Computed values

Formula; Space group; Functional; Volume per atom [Å³ per atom]
Cd2 Se2 Te3 Zn3; R3m; PBEsol; 28.0